{"formula": "rhombohedral SnZrHfSe₆", "sg": "R3, No. 146", "case": "2D sheet, 2-layer slab", "xc": "r2SCAN+rVV10", "EA [eV]": 5.72}